Computed values

Task: estimate the MACE-MPA-0 (machine-learned potential) result for a neutral O interstitial in Sc4InN5 (space group R-3m) (30-atom cell, from the pure elements).
Answer: ΔEf 0.25 eV

Task: estimate the vdW-DF-cx result for the (11-20) surface of PbSnSSe (space group R3m) (8.4 Å film).
Answer: ionization energy 4.55 eV

Task: estimate the DFT-r2SCAN result for ordered Sn0.3Ge0.6Si0.1 (space group Cm, #8).
Answer: calculated HOMO-LUMO energy gap ΔEHL 0.056 eV

Q: What does LAK give for a (0001)-oriented Rh2S3 surface (space group R-3c, #167) (10.6 Å film)?
A: The ionization energy is 5.43 eV.